Q: What does r²SCAN+rVV10 give for CaBaRb2Br6 (Fm-3m)?
A: The ρ_calc is 3.32 g/cm^3, the formation energy with respect to competing phases is 118 meV per atom and the cohesion energy is 3.66 eV per atom.

Q: What does HSE06+D3 give for TlCsO2 (I-42d)?
A: The net magnetic moment μ is 0.00 μB per atom.

Q: What does r2SCAN meta-GGA give for Ni2KF6 (Fm-3m)?
A: The largest site-resolved magnetic moment is 1.39 Bohr magnetons, the magnetization is 0.31 T, the unsigned degree of spin polarisation at EF is 100 % and the FM stabilisation energy against the most favourable competing order is 8 meV per magnetic atom.

Q: What does PBEsol+DMFT at 600 K with a fixed double counting give for molybdenum iron boride (P4/mbm) (double counting: fixed, kelvin: 600)?
A: The spectral weight on magnetic ions normalised to the total at the poorer edge of the DMFT energy gap, assigned 0 if there is no gap or a broad band sets it is 0.0 %.

Task: estimate the r2SCAN meta-GGA result for Cu4KSe3 (P4/mmm).
Answer: enthalpy of formation -0.45 eV per atom

Task: estimate the r²SCANh result for Ca2GeSiN4 (Cm).
Answer: volume per atom 13.1 Å³/atom

Task: estimate the r²SCAN+rVV10 result for Co2S7 (P21/m).
Answer: enthalpy of formation -0.34 eV per atom

Q: What does HSE06 hybrid DFT give for CuRbO (Cmcm)?
A: The calculated bandgap is 2.26 eV.